Relaxed structures from a DFT study of these cases:
- tris(acetylacetonato)ruthenium adsorbed on a disordered RuO2 layer on Ru(0001), with 3.8 OH per nm² (a model of ruthenium's native oxide)
- the reaction O-H* + Ru(acac)3 → O-Ru(acac)2* + Hacac (Ru(acac)3 = tris(acetylacetonato)ruthenium) on a disordered RuO2 layer on Ru(0001), with 3.8 OH per nm² (a model of ruthenium's native oxide)
- the reaction Ru(acac)3 → C15H20O6Ru* + H* (by C-H scission; Ru(acac)3 = tris(acetylacetonato)ruthenium) on a disordered RuO2 layer on Ru(0001), with 3.8 OH per nm² (a model of ruthenium's native oxide)

They can include metastable forms and reference structures, such as a clean host or a free molecule. Learned potentials proposed many of the starting structures, and made any amorphous part.

A slab (H6O35Ru91, net moment 3 μB), relaxed in r2SCAN+rVV10 with the first 25 atoms held:
132
Lattice="13.485 0 0 -6.7425 11.6784 0 0 0 32.5" pbc="T T F"
Ru 1.348 0.779 6
Ru 4.045 0.779 6
Ru 6.742 0.779 6
Ru 9.44 0.779 6
Ru 12.136 0.779 6
Ru 0 3.114 6
Ru 2.697 3.114 6
Ru 5.394 3.114 6
Ru 8.091 3.114 6
Ru 10.788 3.114 6
Ru -1.348 5.45 6
Ru 1.348 5.45 6
Ru 4.045 5.45 6
Ru 6.742 5.45 6
Ru 9.44 5.45 6
Ru -2.697 7.786 6
Ru 0 7.786 6
Ru 2.697 7.786 6
Ru 5.394 7.786 6
Ru 8.091 7.786 6
Ru -4.045 10.121 6
Ru -1.348 10.121 6
Ru 1.348 10.121 6
Ru 4.045 10.121 6
Ru 6.742 10.121 6
Ru 5.387 1.56 8.028
Ru 1.338 3.899 8.025
Ru 4.033 3.902 8.04
Ru 9.433 3.879 8.015
Ru -2.68 6.225 8.024
Ru -0.018 6.245 8.034
Ru -4.043 8.544 8.042
Ru 1.353 8.567 8.036
Ru 6.743 8.557 8.016
Ru -5.371 10.917 8.036
Ru -2.7 10.888 8.037
Ru 0.006 1.536 8.072
Ru 8.098 1.549 8.067
Ru 10.782 1.545 8.075
Ru 2.663 1.564 8.072
Ru -1.36 3.895 8.059
Ru 6.747 3.882 8.061
Ru 2.73 6.235 8.052
Ru 5.41 6.207 8.074
Ru 8.074 6.237 8.056
Ru -1.346 8.569 8.05
Ru 4.072 8.59 8.065
Ru 0.001 10.894 8.059
Ru 2.715 10.889 8.102
Ru 5.394 10.914 8.067
Ru 9.438 5.42 10.037
Ru 1.346 5.528 10.029
Ru 6.683 0.756 10.112
Ru 4.034 0.871 10.093
Ru 5.393 3.089 10.098
Ru 8.098 3.06 10.116
Ru 10.744 3.094 10.06
Ru -0.031 3.192 10.078
Ru 2.598 3.168 10.135
Ru 6.772 5.359 10.149
Ru -2.688 7.738 10.09
Ru 5.432 7.697 10.14
Ru -0.014 7.798 10.114
Ru 2.775 7.794 10.096
Ru 8.166 7.783 10.129
Ru 1.253 10.028 10.148
Ru -3.986 10.063 10.103
Ru 6.829 10.25 10.058
Ru 1.306 0.832 10.241
Ru 12.163 0.812 10.185
Ru 9.431 0.852 10.201
Ru -1.3 5.436 10.17
Ru 4.1 5.454 10.16
Ru -1.298 10.128 10.156
Ru 4.26 10.052 10.28
O 2.613 10.773 11.382
O -0.571 4.279 11.779
O -2.717 9.893 11.819
O 6.568 0.578 12.037
O 3.994 1.311 11.967
O 8.862 2.19 11.951
O 9.493 5.128 11.955
O 1.196 6.1 11.996
O 5.71 7.391 12.039
O 2.248 3.477 12.114
O 8.456 7.661 12.128
O 2.994 7.983 12.066
O 11.9 1.105 12.207
Ru 6.828 8.931 12.246
O 5.092 9.966 12.223
O 1.303 1.033 12.272
Ru 4.123 3.27 12.325
O 6.873 4.8 12.294
Ru -3.912 11.51 12.342
O 4.155 5.293 12.406
Ru 6.535 11.364 12.368
Ru 6.841 2.475 12.463
Ru -2.997 8.048 12.632
Ru -2.152 5.515 12.708
Ru -0.272 7.507 12.677
Ru 1.694 9.388 12.671
Ru -0.804 10.447 12.785
O -5.39 10.264 12.919
Ru 0.878 4.569 13.162
Ru 2.668 6.469 13.245
O 10.988 3.682 13.278
Ru 8.241 5.872 13.261
Ru 5.779 6 13.488
O 5.316 2.734 13.571
O -1.432 8.712 13.59
Ru 12.069 2.113 13.808
Ru 9.311 2.799 13.77
O -0.543 5.846 13.776
O -3.391 6.547 13.816
O 1.305 7.846 13.813
O 0.764 10.574 13.796
O -2.44 11.273 13.862
O 0.135 3.027 14.041
H 4.561 0.492 14.126
H 7.74 0.784 14.139
O 7.645 1.755 14.236
O 8.431 4.299 14.337
O 7.132 7.049 14.331
O 12.9 0.304 14.367
O 4.276 7.038 14.39
O 2.225 5.029 14.66
H 2.963 4.409 14.774
H 0.242 0.431 14.852
O 10.559 1.951 14.877
H 6.235 4.131 15.022
O 5.57 4.836 14.99
H 4.195 6.735 15.307

A slab (C10H19O39Ru92, net moment 1.5 μB), relaxed in r2SCAN+rVV10 with the first 25 atoms held:
160
Lattice="13.485 0 0 -6.7425 11.6784 0 0 0 32.5" pbc="T T F"
Ru 1.348 0.779 6
Ru 4.045 0.779 6
Ru 6.742 0.779 6
Ru 9.44 0.779 6
Ru 12.136 0.779 6
Ru 0 3.114 6
Ru 2.697 3.114 6
Ru 5.394 3.114 6
Ru 8.091 3.114 6
Ru 10.788 3.114 6
Ru -1.348 5.45 6
Ru 1.348 5.45 6
Ru 4.045 5.45 6
Ru 6.742 5.45 6
Ru 9.44 5.45 6
Ru -2.697 7.786 6
Ru 0 7.786 6
Ru 2.697 7.786 6
Ru 5.394 7.786 6
Ru 8.091 7.786 6
Ru -4.045 10.121 6
Ru -1.348 10.121 6
Ru 1.348 10.121 6
Ru 4.045 10.121 6
Ru 6.742 10.121 6
Ru 5.387 1.561 8.03
Ru 1.338 3.899 8.027
Ru 4.035 3.901 8.041
Ru 9.433 3.879 8.015
Ru -2.68 6.225 8.023
Ru -0.017 6.245 8.034
Ru -4.043 8.544 8.04
Ru 1.352 8.567 8.038
Ru 6.743 8.559 8.016
Ru -5.37 10.917 8.039
Ru -2.699 10.889 8.038
Ru 0.005 1.537 8.068
Ru 8.098 1.548 8.068
Ru 10.783 1.544 8.074
Ru 2.667 1.567 8.074
Ru -1.359 3.894 8.058
Ru 6.746 3.881 8.063
Ru 2.729 6.233 8.05
Ru 5.411 6.206 8.073
Ru 8.073 6.237 8.054
Ru -1.347 8.57 8.051
Ru 4.07 8.59 8.063
Ru 0 10.895 8.059
Ru 2.715 10.889 8.104
Ru 5.394 10.913 8.068
Ru 9.436 5.419 10.034
Ru 1.345 5.529 10.031
Ru 6.683 0.757 10.115
Ru 4.035 0.874 10.101
Ru 5.386 3.089 10.107
Ru 8.099 3.06 10.116
Ru 10.744 3.092 10.059
Ru -0.03 3.188 10.079
Ru 2.601 3.172 10.14
Ru 6.773 5.358 10.149
Ru -2.688 7.739 10.09
Ru 5.429 7.696 10.134
Ru -0.015 7.799 10.112
Ru 2.768 7.793 10.092
Ru 8.167 7.781 10.124
Ru 1.252 10.031 10.145
Ru -3.992 10.065 10.103
Ru 6.831 10.252 10.063
Ru 1.311 0.836 10.216
Ru 12.168 0.806 10.19
Ru 9.432 0.851 10.202
Ru -1.299 5.437 10.164
Ru 4.101 5.455 10.157
Ru -1.297 10.127 10.157
Ru 4.258 10.048 10.282
O 2.613 10.771 11.385
O -0.578 4.279 11.769
O -2.696 9.906 11.823
O 6.572 0.574 12.043
O 3.987 1.32 11.975
O 8.864 2.185 11.953
O 9.485 5.119 11.951
O 1.188 6.107 12.002
O 5.719 7.375 12.026
O 2.244 3.485 12.115
O 8.459 7.656 12.121
O 2.982 7.994 12.063
O 1.291 1.015 12.249
O 11.886 1.084 12.214
Ru 6.828 8.92 12.246
O 5.084 9.946 12.231
Ru 4.115 3.281 12.343
O 6.879 4.78 12.305
Ru -3.913 11.511 12.337
O 4.158 5.303 12.395
Ru 6.519 11.344 12.374
Ru 6.845 2.478 12.465
Ru -3.001 8.059 12.627
Ru -2.161 5.512 12.691
Ru -0.267 7.518 12.677
Ru 1.694 9.396 12.672
Ru -0.799 10.451 12.794
O -5.392 10.258 12.915
Ru 0.871 4.584 13.172
O 10.983 3.685 13.276
Ru 8.243 5.867 13.259
Ru 2.673 6.469 13.251
Ru 5.788 5.998 13.486
O 5.321 2.743 13.573
O -1.436 8.715 13.599
Ru 12.07 2.12 13.795
Ru 9.309 2.795 13.77
O -0.562 5.852 13.769
O -3.394 6.55 13.808
O 1.311 7.851 13.828
O 0.767 10.57 13.825
O -2.446 11.285 13.871
O 0.139 3.026 14.027
H 4.554 0.513 14.106
H 7.737 0.776 14.12
O 7.644 1.745 14.241
O 4.303 7.085 14.311
O 7.14 7.061 14.322
O 12.985 0.347 14.39
O 8.439 4.302 14.354
O 2.211 5.057 14.631
H 0.389 0.571 14.702
O 10.564 1.961 14.888
H 6.252 4.126 14.99
O 5.617 4.859 15.012
H 4.135 6.944 15.26
H -1.783 7.54 15.815
H 2.299 9.631 16.098
H 4.004 9.257 16.287
Ru 1.886 5.245 16.527
O 0.281 6.317 16.489
H -2.954 6.369 16.464
O 2.865 6.998 16.494
H -0.496 1.316 16.601
C -1.98 6.828 16.616
C -0.89 5.807 16.658
O 0.998 3.499 16.757
C 3.055 9.309 16.824
C -1.175 4.464 16.908
C -0.26 3.407 16.988
H -2.216 4.218 17.06
C 2.661 7.958 17.318
C -0.733 2.043 17.381
H 11.681 2.02 17.56
H -1.984 7.381 17.56
H 3.113 10.046 17.622
H -0.198 1.734 18.283
O 1.831 5.408 18.531
C 2.127 7.77 18.597
C 1.824 6.526 19.158
H 2.046 8.639 19.234
C 1.487 6.418 20.613
H 0.517 5.929 20.723
H 2.223 5.781 21.106
H 1.465 7.389 21.104

A slab (C10H19O39Ru92, net moment 2.3 μB), relaxed in r2SCAN+rVV10 with the first 25 atoms held:
160
Lattice="13.485 0 0 -6.7425 11.6784 0 0 0 32.5" pbc="T T F"
Ru 1.348 0.779 6
Ru 4.045 0.779 6
Ru 6.742 0.779 6
Ru 9.44 0.779 6
Ru 12.136 0.779 6
Ru 0 3.114 6
Ru 2.697 3.114 6
Ru 5.394 3.114 6
Ru 8.091 3.114 6
Ru 10.788 3.114 6
Ru -1.348 5.45 6
Ru 1.348 5.45 6
Ru 4.045 5.45 6
Ru 6.742 5.45 6
Ru 9.44 5.45 6
Ru -2.697 7.786 6
Ru 0 7.786 6
Ru 2.697 7.786 6
Ru 5.394 7.786 6
Ru 8.091 7.786 6
Ru -4.045 10.121 6
Ru -1.348 10.121 6
Ru 1.348 10.121 6
Ru 4.045 10.121 6
Ru 6.742 10.121 6
Ru 5.386 1.563 8.027
Ru 1.338 3.899 8.028
Ru 4.034 3.898 8.039
Ru 9.435 3.883 8.013
Ru -2.68 6.224 8.03
Ru -0.019 6.242 8.036
Ru 2.726 6.23 8.044
Ru -4.044 8.542 8.046
Ru -1.349 8.568 8.05
Ru 1.35 8.567 8.032
Ru 6.745 8.556 8.021
Ru -5.373 10.918 8.039
Ru -2.703 10.888 8.035
Ru 0.005 1.539 8.073
Ru 10.784 1.545 8.072
Ru 2.665 1.568 8.075
Ru 8.1 1.55 8.062
Ru -1.36 3.896 8.063
Ru 6.745 3.883 8.063
Ru 5.413 6.209 8.073
Ru 8.075 6.237 8.061
Ru 4.077 8.59 8.061
Ru -0.001 10.894 8.054
Ru 2.715 10.887 8.1
Ru 5.395 10.915 8.07
Ru 9.438 5.419 10.048
Ru 1.342 5.53 10.032
Ru 6.686 0.755 10.103
Ru 4.036 0.871 10.094
Ru 5.392 3.087 10.107
Ru 8.091 3.062 10.109
Ru 10.741 3.093 10.06
Ru -0.03 3.191 10.084
Ru 2.597 3.168 10.146
Ru 4.097 5.458 10.15
Ru -2.692 7.736 10.093
Ru 5.43 7.694 10.146
Ru -0.019 7.799 10.112
Ru 2.767 7.799 10.071
Ru 8.166 7.78 10.143
Ru 1.25 10.031 10.138
Ru -3.981 10.059 10.107
Ru -1.298 10.132 10.148
Ru 6.827 10.249 10.063
Ru 1.307 0.838 10.235
Ru 12.166 0.809 10.184
Ru 9.438 0.854 10.196
Ru -1.304 5.436 10.179
Ru 6.772 5.357 10.152
Ru 4.262 10.051 10.277
O 2.613 10.78 11.374
O -0.564 4.27 11.806
O -2.739 9.877 11.824
O 8.914 2.181 11.942
O 6.595 0.557 12.02
O 3.981 1.324 11.964
O 9.488 5.112 11.968
O 1.173 6.111 12
O 5.757 7.352 12.048
O 2.975 8.033 12.023
O 2.224 3.491 12.116
O 11.906 1.127 12.212
O 8.432 7.64 12.164
Ru 6.828 8.933 12.249
O 5.087 9.961 12.228
O 1.293 1.038 12.264
Ru 4.089 3.287 12.328
O 6.866 4.774 12.298
O 4.129 5.325 12.349
Ru -3.916 11.515 12.335
Ru 6.885 2.457 12.427
Ru 6.528 11.37 12.379
Ru -3.018 8.035 12.642
Ru -2.158 5.511 12.717
Ru -0.292 7.517 12.683
Ru 1.684 9.416 12.661
Ru -0.812 10.435 12.771
O -5.394 10.264 12.909
Ru 0.879 4.591 13.194
Ru 2.67 6.512 13.206
O 11.004 3.694 13.335
Ru 8.22 5.833 13.29
O 5.354 2.707 13.514
Ru 5.719 5.992 13.473
O -1.455 8.715 13.603
Ru 12.086 2.116 13.826
Ru 9.322 2.779 13.776
O -0.552 5.86 13.795
O -3.412 6.528 13.828
O 1.299 7.878 13.806
O 0.75 10.587 13.801
O -2.383 11.309 13.837
H 4.617 0.55 14.023
H 7.754 0.745 14.087
O 0.142 3.04 14.085
O 7.662 1.716 14.208
O 4.281 7.187 14.244
O 12.871 0.276 14.402
O 8.418 4.255 14.363
O 7.091 6.904 14.449
O 2.336 5.138 14.584
H 5.387 11.434 14.739
H 1.882 0.37 14.806
H 5.563 3.827 14.811
O 10.563 1.92 14.895
O 5.226 4.719 15.017
H 4.14 7.059 15.208
O 3.063 2.661 15.535
C 2.225 0.489 15.837
H 3.236 0.087 15.897
Ru 3.448 4.565 16.051
C 2.219 1.938 16.179
H -5.19 11.598 16.473
H 5.847 8.366 16.625
O 3.945 6.42 16.684
C 1.291 2.391 17.124
O 1.861 4.689 17.232
H 0.599 1.654 17.504
C 1.111 3.703 17.547
O 4.543 3.777 17.522
C 4.897 6.703 17.503
C 5.272 8.15 17.534
H 4.376 8.771 17.517
H -0.758 4.651 17.817
C 5.365 4.394 18.278
C 5.576 5.776 18.285
C -0.052 4.069 18.415
H 5.885 8.396 18.397
H 6.819 2.885 18.577
H -0.561 3.192 18.807
H 6.341 6.157 18.947
C 6.158 3.506 19.186
H 0.283 4.709 19.233
H 5.484 2.831 19.716
H 6.753 4.071 19.899

A slab (C15H27O41Ru92, net moment 0.8 μB), relaxed in r2SCAN+rVV10 with the first 25 atoms held:
175
Lattice="13.485 0 0 -6.7425 11.6784 0 0 0 32.5" pbc="T T F"
Ru 1.348 0.779 6
Ru 4.045 0.779 6
Ru 6.742 0.779 6
Ru 9.44 0.779 6
Ru 12.136 0.779 6
Ru 0 3.114 6
Ru 2.697 3.114 6
Ru 5.394 3.114 6
Ru 8.091 3.114 6
Ru 10.788 3.114 6
Ru -1.348 5.45 6
Ru 1.348 5.45 6
Ru 4.045 5.45 6
Ru 6.742 5.45 6
Ru 9.44 5.45 6
Ru -2.697 7.786 6
Ru 0 7.786 6
Ru 2.697 7.786 6
Ru 5.394 7.786 6
Ru 8.091 7.786 6
Ru -4.045 10.121 6
Ru -1.348 10.121 6
Ru 1.348 10.121 6
Ru 4.045 10.121 6
Ru 6.742 10.121 6
Ru 5.388 1.561 8.031
Ru 1.338 3.899 8.026
Ru 4.036 3.898 8.039
Ru 9.432 3.877 8.012
Ru -2.68 6.226 8.022
Ru -0.019 6.244 8.034
Ru -4.045 8.545 8.041
Ru 1.353 8.566 8.036
Ru 6.742 8.559 8.02
Ru -5.373 10.916 8.041
Ru -2.7 10.889 8.038
Ru 0.003 1.54 8.067
Ru 8.1 1.548 8.066
Ru 10.784 1.543 8.074
Ru 2.669 1.569 8.073
Ru -1.361 3.895 8.057
Ru 6.745 3.88 8.061
Ru 2.729 6.235 8.05
Ru 5.41 6.209 8.073
Ru 8.074 6.239 8.05
Ru -1.348 8.57 8.05
Ru 4.075 8.59 8.069
Ru 0 10.892 8.059
Ru 2.714 10.888 8.102
Ru 5.396 10.914 8.073
Ru 9.439 5.419 10.027
Ru 1.343 5.529 10.028
Ru 6.685 0.752 10.111
Ru 4.035 0.872 10.098
Ru 5.394 3.087 10.109
Ru 8.09 3.056 10.117
Ru 10.742 3.092 10.057
Ru -0.034 3.19 10.076
Ru 2.602 3.168 10.145
Ru 6.775 5.361 10.138
Ru -2.692 7.737 10.089
Ru -0.019 7.798 10.112
Ru 2.774 7.794 10.094
Ru 8.161 7.781 10.126
Ru 1.25 10.025 10.148
Ru -3.989 10.061 10.104
Ru 6.829 10.251 10.071
Ru 1.314 0.836 10.2
Ru 9.435 0.849 10.203
Ru 12.171 0.81 10.194
Ru -1.305 5.439 10.164
Ru 4.1 5.453 10.155
Ru 5.422 7.687 10.153
Ru -1.3 10.126 10.154
Ru 4.254 10.051 10.283
O 2.606 10.772 11.386
O -0.596 4.279 11.781
O -2.725 9.886 11.825
O 9.513 5.112 11.941
O 6.576 0.545 12.033
O 3.982 1.31 11.973
O 8.877 2.179 11.968
O 1.172 6.113 11.988
O 2.228 3.48 12.107
O 5.671 7.384 12.069
O 8.436 7.658 12.134
O 2.972 7.979 12.064
O 1.284 1.007 12.237
O 11.894 1.109 12.224
O 6.881 4.826 12.247
O 5.064 9.954 12.233
Ru 4.098 3.279 12.346
Ru 6.808 8.927 12.258
Ru -3.922 11.505 12.337
O 4.137 5.294 12.375
Ru 6.507 11.352 12.386
Ru 6.857 2.43 12.458
Ru -3.01 8.042 12.632
Ru -2.153 5.512 12.713
Ru -0.288 7.513 12.683
Ru 1.684 9.39 12.681
Ru -0.82 10.428 12.792
O -5.407 10.256 12.922
Ru 0.861 4.575 13.153
Ru 8.255 5.867 13.233
Ru 2.652 6.46 13.235
O 10.981 3.706 13.33
Ru 5.786 5.996 13.434
O 5.331 2.718 13.537
O -1.455 8.704 13.608
Ru 12.075 2.139 13.81
Ru 9.31 2.78 13.785
O -0.545 5.849 13.793
O -3.408 6.539 13.824
O 1.29 7.842 13.827
O 0.743 10.565 13.817
O -2.459 11.279 13.87
H 4.555 0.508 14.085
H 7.749 0.745 14.129
O 0.149 3.039 14.072
O 7.649 1.714 14.242
H 3.938 9.942 14.293
O 13.022 0.39 14.403
O 8.364 4.268 14.354
O 4.272 6.988 14.37
O 7.16 6.972 14.363
O 2.291 4.924 14.587
H 0.419 0.665 14.692
O 10.56 1.937 14.888
H 6.812 4.356 15.111
O 5.883 4.687 15.053
H 4.15 6.769 15.307
H 1.884 5.242 15.405
C 3.715 10.127 15.354
H 6.335 10.148 15.535
H 3.977 11.172 15.537
H -4.964 9.288 15.589
H 2.659 9.961 15.558
H 5.587 5.087 15.907
H 4.405 3.186 16.056
C 5.951 9.336 16.136
C 4.558 9.218 16.186
H 8.822 7.672 16.277
C 8.333 8.631 16.438
C 6.868 8.427 16.666
C 3.656 3.384 16.809
O 3.914 8.342 16.868
H 2.933 2.617 17.045
O 4.465 5.551 17.127
H -4.718 9.084 17.335
O 6.566 7.392 17.366
C 3.58 4.608 17.451
Ru 4.771 7.164 18.239
C 2.532 4.844 18.392
H 1.825 4.032 18.502
C 2.289 5.98 19.137
O 3.041 7.035 19.171
O 5.121 8.788 19.322
O 5.601 5.973 19.592
H 0.441 6.91 19.626
H 0.477 5.171 19.982
C 1.062 6.088 19.991
C 5.513 8.783 20.536
H 6.09 10.831 20.527
C 5.945 6.339 20.768
H 1.347 6.331 21.016
H 7.333 4.781 21.158
C 5.558 10.136 21.179
C 5.893 7.646 21.259
H 4.539 10.513 21.283
C 6.457 5.227 21.632
H 5.699 4.445 21.7
H 6.033 10.111 22.157
H 6.224 7.801 22.276
H 6.72 5.569 22.63

A slab (C15H27O41Ru92, net moment 3 μB), relaxed in r2SCAN+rVV10 with the first 25 atoms held:
175
Lattice="13.485 0 0 -6.7425 11.6784 0 0 0 32.5" pbc="T T F"
Ru 1.348 0.779 6
Ru 4.045 0.779 6
Ru 6.742 0.779 6
Ru 9.439 0.779 6
Ru 12.136 0.779 6
Ru 0 3.114 6
Ru 2.697 3.114 6
Ru 5.394 3.114 6
Ru 8.091 3.114 6
Ru 10.788 3.114 6
Ru -1.349 5.45 6
Ru 1.348 5.45 6
Ru 4.045 5.45 6
Ru 6.742 5.45 6
Ru 9.439 5.45 6
Ru -2.697 7.786 6
Ru 0 7.786 6
Ru 2.697 7.786 6
Ru 5.394 7.786 6
Ru 8.091 7.786 6
Ru -4.046 10.121 6
Ru -1.349 10.121 6
Ru 1.348 10.121 6
Ru 4.045 10.121 6
Ru 6.742 10.121 6
Ru 5.388 1.558 8.027
Ru -1.349 3.902 8.043
Ru 1.335 3.903 8.024
Ru 4.034 3.905 8.037
Ru 9.43 3.886 8.012
Ru -2.686 6.224 8.031
Ru -0.022 6.246 8.038
Ru -4.043 8.547 8.042
Ru -1.349 8.57 8.044
Ru 1.355 8.57 8.037
Ru 6.743 8.558 8.023
Ru -5.376 10.918 8.034
Ru -2.704 10.893 8.036
Ru 0.008 1.54 8.078
Ru 10.799 1.539 8.052
Ru 2.669 1.566 8.072
Ru 8.097 1.551 8.066
Ru 6.747 3.885 8.056
Ru 2.728 6.239 8.053
Ru 5.408 6.212 8.081
Ru 8.075 6.236 8.062
Ru 4.077 8.591 8.069
Ru -0.001 10.892 8.059
Ru 2.71 10.87 8.08
Ru 5.393 10.923 8.07
Ru 1.341 5.53 10.029
Ru 6.683 0.757 10.104
Ru 4.037 0.882 10.107
Ru 5.421 3.075 10.099
Ru 10.713 3.058 10.05
Ru -0.043 3.197 10.076
Ru 2.592 3.179 10.12
Ru 9.434 5.426 10.055
Ru -2.692 7.742 10.089
Ru -0.018 7.802 10.107
Ru 2.777 7.797 10.1
Ru 8.163 7.781 10.134
Ru 1.252 10.038 10.145
Ru -3.992 10.072 10.104
Ru 6.822 10.256 10.059
Ru 1.323 0.831 10.235
Ru 9.457 0.833 10.159
Ru 12.191 0.847 10.217
Ru 8.123 3.048 10.159
Ru -1.311 5.444 10.183
Ru 6.77 5.362 10.152
Ru 4.1 5.458 10.168
Ru 5.435 7.707 10.155
Ru -1.301 10.134 10.151
Ru 4.251 10.069 10.286
O 2.603 10.783 11.385
O 9.472 2.354 11.616
O -0.644 4.287 11.784
O -2.753 9.889 11.821
O 6.51 0.686 12.031
O 3.97 1.363 11.981
O 9.482 5.099 11.985
O 1.191 6.106 11.991
O 2.236 3.513 12.1
O 5.694 7.422 12.066
O 8.44 7.664 12.142
O 2.982 7.998 12.074
O 12.034 1.258 12.202
Ru 6.825 8.967 12.249
O 5.086 10.014 12.235
O 1.315 1.073 12.257
Ru 4.123 3.311 12.338
O 6.815 4.829 12.316
Ru -3.916 11.537 12.336
Ru 6.656 2.617 12.434
O 4.147 5.328 12.408
Ru 6.525 11.437 12.361
Ru -3.008 8.046 12.624
Ru -2.166 5.499 12.733
Ru -0.274 7.521 12.656
Ru 1.674 9.41 12.66
Ru -0.836 10.484 12.746
O -5.407 10.31 12.901
Ru 0.847 4.551 13.141
Ru 2.659 6.492 13.25
Ru 8.223 5.874 13.277
Ru 5.764 6.049 13.521
Ru 9.175 2.908 13.565
O 10.956 3.757 13.567
O -1.433 8.735 13.563
O 5.217 2.801 13.735
O 0.738 10.634 13.748
O -0.534 5.878 13.771
O -3.414 6.568 13.828
O 1.281 7.87 13.82
H 7.75 0.842 13.915
O -2.419 11.319 13.853
H 4.588 0.557 14.046
Ru 12.033 2.112 14.015
O 0.143 3.071 13.972
O 7.593 1.801 14.07
O 12.912 0.33 14.329
O 10.22 1.529 14.26
O 4.259 7.056 14.444
O 7.154 7.055 14.366
O 8.404 4.33 14.466
O 2.277 4.924 14.586
H 2.062 1.637 14.782
H 3.68 9.449 14.812
H 5.68 4.012 14.858
H 5.601 11.463 14.913
O 5.585 4.956 15.082
H 4.208 6.572 15.284
H 1.815 5.23 15.378
H 2.339 10.341 15.539
H -1.192 4.912 15.564
C 3.139 9.625 15.748
C 2.471 1.505 15.792
H -2.872 5.448 15.778
H 2.824 0.476 15.867
H 3.289 2.21 15.929
H 2.701 8.688 16.084
O 11.875 2.532 16.184
C -2.053 4.883 16.223
O 4.651 11.303 16.327
C 11.037 3.489 16.55
C 1.347 1.732 16.749
C 4.059 10.233 16.747
O 0.491 0.793 16.818
C 9.868 3.261 17.244
H -1.788 5.38 17.163
H 9.183 4.099 17.287
H 2.114 3.602 17.414
Ru 12.139 1.026 17.546
H 7.526 1.387 17.498
C 1.286 2.913 17.515
C 9.47 2.087 17.912
C 4.243 9.687 18.005
O 10.257 1.146 18.243
H 3.741 8.754 18.222
C 8.038 1.917 18.307
H 7.538 2.875 18.435
C 0.338 3.185 18.496
O -0.706 2.475 18.747
C 5.108 10.194 18.996
O 5.713 11.307 18.954
H 1.344 4.994 19.108
H 7.961 1.315 19.211
C 0.5 4.372 19.398
H -0.416 4.965 19.391
H 5.608 8.342 19.956
C 5.354 9.368 20.224
H 0.647 4.026 20.423
H 4.442 9.334 20.825
H 6.152 9.809 20.816

A slab (H6O35Ru91, net moment 0.7 μB), relaxed in r2SCAN+rVV10 with the first 25 atoms held:
132
Lattice="13.485 0 0 -6.7425 11.6784 0 0 0 32.5" pbc="T T F"
Ru 1.348 0.779 6
Ru 4.045 0.779 6
Ru 6.742 0.779 6
Ru 9.44 0.779 6
Ru 12.136 0.779 6
Ru 0 3.114 6
Ru 2.697 3.114 6
Ru 5.394 3.114 6
Ru 8.091 3.114 6
Ru 10.788 3.114 6
Ru -1.348 5.45 6
Ru 1.348 5.45 6
Ru 4.045 5.45 6
Ru 6.742 5.45 6
Ru 9.44 5.45 6
Ru -2.697 7.786 6
Ru 0 7.786 6
Ru 2.697 7.786 6
Ru 5.394 7.786 6
Ru 8.091 7.786 6
Ru -4.045 10.121 6
Ru -1.348 10.121 6
Ru 1.348 10.121 6
Ru 4.045 10.121 6
Ru 6.742 10.121 6
Ru 5.384 1.563 8.03
Ru -1.361 3.9 8.05
Ru 1.339 3.909 8.025
Ru 4.036 3.902 8.037
Ru 9.43 3.88 8.016
Ru -2.678 6.226 8.025
Ru -0.012 6.245 8.048
Ru 2.724 6.227 8.049
Ru -4.041 8.545 8.041
Ru 1.351 8.569 8.029
Ru 6.746 8.554 8.017
Ru -5.373 10.918 8.038
Ru -2.7 10.888 8.039
Ru 0.006 1.532 8.064
Ru 10.778 1.548 8.071
Ru 2.662 1.56 8.071
Ru 8.096 1.551 8.067
Ru 6.743 3.881 8.062
Ru 5.409 6.207 8.075
Ru 8.075 6.238 8.054
Ru -1.34 8.568 8.055
Ru 4.076 8.59 8.066
Ru -0.002 10.892 8.062
Ru 2.712 10.891 8.101
Ru 5.388 10.914 8.065
Ru 9.435 5.421 10.034
Ru 6.679 0.759 10.11
Ru 4.028 0.879 10.104
Ru 5.388 3.087 10.109
Ru 8.094 3.06 10.12
Ru 10.743 3.099 10.055
Ru -0.036 3.18 10.058
Ru 2.586 3.156 10.118
Ru 6.776 5.366 10.146
Ru 1.361 5.533 10.061
Ru -2.681 7.743 10.092
Ru 5.438 7.699 10.144
Ru 0.012 7.796 10.138
Ru 2.759 7.797 10.074
Ru 8.169 7.782 10.131
Ru 1.25 10.03 10.149
Ru -3.999 10.07 10.1
Ru 6.819 10.246 10.054
Ru 1.3 0.831 10.247
Ru 12.156 0.805 10.17
Ru 9.425 0.857 10.198
Ru -1.294 5.436 10.183
Ru 4.098 5.461 10.16
Ru -1.303 10.118 10.166
Ru 4.253 10.057 10.278
O 2.599 10.796 11.382
O -0.66 4.18 11.745
O -2.679 9.948 11.819
O 9.492 5.117 11.949
O 6.538 0.631 12.043
O 3.987 1.341 11.981
O 8.818 2.228 11.978
O 2.985 8.083 12.015
O 2.203 3.438 12.101
O 1.337 5.988 12.068
O 5.704 7.408 12.064
O 8.443 7.683 12.144
O 11.867 1.103 12.198
O 5.086 9.98 12.216
O 1.281 1.05 12.28
Ru 4.079 3.303 12.325
O 6.879 4.855 12.291
Ru 6.826 8.955 12.251
Ru -3.919 11.53 12.333
O 4.158 5.334 12.367
Ru 6.524 11.379 12.361
Ru 6.813 2.533 12.483
Ru -2.983 8.087 12.608
Ru -2.172 5.48 12.694
Ru -0.129 7.411 12.656
Ru 1.686 9.446 12.688
Ru -0.794 10.522 12.791
O -5.39 10.284 12.906
Ru 0.778 4.392 13.125
Ru 8.267 5.9 13.257
Ru 2.844 6.618 13.309
O 10.967 3.692 13.369
O -1.35 8.684 13.442
Ru 5.804 6.068 13.473
O 5.26 2.801 13.632
O -0.523 5.771 13.735
Ru 12.016 2.064 13.831
Ru 9.265 2.815 13.796
O -3.358 6.579 13.787
O 0.746 10.619 13.831
O 1.381 7.887 13.855
O -2.457 11.277 13.876
H 4.523 0.494 14.167
H 7.679 0.823 14.162
O 0.059 2.983 14.181
O 7.583 1.794 14.258
O 4.306 6.982 14.343
O 12.836 0.244 14.365
O 8.411 4.335 14.401
O 2.26 4.982 14.449
O 7.203 7.01 14.412
H 5.542 3.889 14.758
H 0.166 0.367 14.87
O 10.474 1.882 14.86
O 5.86 4.76 15.117
H 6.812 4.593 15.284
H 1.882 5.261 15.293
